First-principles data

We ran r2SCAN on NdPdGa in Pnma and found that its shear modulus is 22 GPa and its Young's modulus is 62 GPa. When CsCo4O8 in P63/mmc is calculated with r2SCAN, the shear modulus is 19 GPa and the Young's modulus is 52 GPa.